Calculated properties

r2SCAN+rVV10 shifted to the HSE06 gap gives TlSnCl₃ (space group Cmcm, No. 63) a refractive index at 589 nm (along a) of 2.33, a refractive index at 589 nm (along b) of 2.26 and a refractive index at 589 nm (along c) of 2.38.

r2SCAN shifted to the HSE06 gap predicts that RbAg₃S₂ (space group C2/m, No. 12) has a refractive index at 589 nm (along b) of 2.63, a refractive index at 589 nm (perpendicular to the bc plane) of 2.64 and a refractive index at 589 nm (along c) of 2.81.

r2SCAN+U shifted to the HSE06 gap gives InSnMoO₆ (space group P4₂nm, No. 102) a refractive index at 589 nm (across c) of 2.38 and a refractive index at 589 nm (along c) of 2.47.

r2SCAN+rVV10 shifted to the HSE06 gap gives K₃LiNp₂Te₆ (space group C2/m, No. 12) a refractive index at 589 nm (nearly perpendicular to the ab plane) of 2.67, a refractive index at 589 nm (at 28° from b) of 3.14 and a refractive index at 589 nm (at 28° from a) of 3.24.

r2SCAN shifted to the HSE06 gap gives Pt2In14Ga3O8F15 (space group R-3) a refractive index at 589 nm (across c) of 2.34 and a refractive index at 589 nm (along c) of 2.31.

r2SCAN shifted to the HSE06 gap gives HgThV2O8 (space group I-4m2) a refractive index at 589 nm (across c) of 2.15 and a refractive index at 589 nm (along c) of 2.29.

r2SCAN shifted to the HSE06 gap predicts that Te₂O₅ (space group P2₁, No. 4) has a refractive index at 589 nm (at 32° from a) of 2.01, a refractive index at 589 nm (along b) of 2.11 and a refractive index at 589 nm (at 18° from c) of 2.22.

r2SCAN+rVV10 shifted to the HSE06 gap gives Rb₃Ta₂AsS₁₁ (space group Cc, No. 9) a refractive index at 589 nm (along b) of 2.40, a refractive index at 589 nm (at 44° from c) of 2.46 and a refractive index at 589 nm (at 34° from a) of 2.71.